{"formula": "fluorinated (-111) surface of monoclinic ZrO2 with 18.0 F atoms per nm²", "case": "ligand transfer F* + Si(CH3)4 → CH3* + SiF(CH3)3, which hands CH3 to a top Zr atom (originally bonded to 5 F and 3 O), 1.33 nm² cell", "xc": "r2SCAN+rVV10", "remark": "other bonds change too; the starting site has a lower form; the surface is metastable, as it has a lower form", "Bader charge of the reacting Zr atom at the transition state [e]": 2.65, "Bader charge of the reacting F atom at the transition state [e]": -0.76, "Bader charge of the reacting Si atom at the transition state [e]": 2.83, "Bader charge of the reacting C atom at the transition state [e]": -0.37}